Simulation summary

Compound & Space group & Functional & Isochoric specific heat at 298 K [J/(g K)] \\
\hline
Ag$_2$CdSiTe$_2$Se$_2$ & C2 & r2SCAN+rVV10 & 0.246 \\
calcium titanate-type MgAl$_2$O$_4$ & - & r²SCAN & 0.821 \\
Na$_2$BeGeO$_4$ & P2$_1$/c & r²SCAN & 0.749 \\
Ni$_2$Si(P$_2$O$_7$)$_2$ & C2/c & r2SCAN+U & 0.660 \\
Ba$_3$Bi(BO$_3$)$_3$ & R$\bar{3}$ & r²SCAN & 0.355 \\
wurtzite BP & P6$_3$mc & r²SCAN & 0.692 \\
MgTiRhGa & F-43m & r²SCAN & 0.371 \\
ScVO$_4$ & P2/c & r²SCAN & 0.680 \\
KHg$_2$O$_2$I & P6$_2$22 & r2SCAN+rVV10 & 0.221 \\
Al4VO7 & Cmcm & r2SCAN+U & 0.724 \\
RhRuF$_6$ & R$\bar{3}$ & r²SCAN & 0.503 \\
Li$_{10}$B$_{14}$O$_{25}$Cl$_2$ & F23 & r²SCAN & 1.02 \\
Bi$_3$Mn$_4$O$_{12}$(NO$_3$) & P312 & r2SCAN+U+rVV10 & 0.373 \\
ilmenite MgSnO$_3$ & - & r²SCAN & 0.486 \\
GeTe$_2$F$_{12}$ & Pnnm & r2SCAN+rVV10 & 0.547 \\
ordered Cd$_{0.5}$Zn$_{0.5}$S & Cm & r²SCAN & 0.378 \\